Computed values

According to r2SCAN+U, Cr₃Al₅Mn₄O₁₆ (space group P2) has a net magnetization of 0.04 μ_B/atom.